{"formula": "Li2HfI6", "sg": "R-3", "xc": "r²SCAN+rVV10", "distance to the next valence band [eV]": 0.00}
{"formula": "In3LaS6", "sg": "P21/m, #11", "xc": "DFT (r2SCAN)", "distance to the next valence band [eV]": 0.32}